HISS+SOC run on MoTe₂ (molybdenum telluride) in P6̄m2, isolated sheet, 3 layers (remark: doubtful) finished: ionization potential = 5.1 eV [experiment: MoTe2 (P63/mmc): ionisation energy 4.9 eV ((0001) face, photoemission)]
DFT (r2SCAN) run on trirutile ZnTa₂O₆(100) surface, 4.7 Å film finished: ionization potential = 7.9 eV
r2SCAN+D3(BJ)-ATM run on InAlS₃ (indium aluminum sulfide) in C2/m, isolated sheet, 1 layer finished: ionization potential = 7.2 eV
HSE03 run on TiVO₄ (titanium vanadium oxide), film with its surfaces parallel to the (010) planes, about 8 Å thick ({100} on the underlying tetragonal axes) (remark: doubtful) finished: ionization potential = 5.6 eV